Simulation summary

Task: estimate the one-shot HSE06 on r2SCAN+rVV10 orbitals and geometries result for a free-standing (100) film of 6 cation layers cut from polar orthorhombic (Pca21) HfO2 (polar axis c, 1×2 cell, bare, doped with 2 Lu for Hf and 1 O vacancy per 51 Å² cell, dopants in the middle layers) (remark: not checked against measurements; the doped film is only metastable; includes a rearrangement of a face).
Answer: Lu solution energy with bixbyite Lu₂O₃ as source and monoclinic HfO₂ as sink 0.607 eV per Lu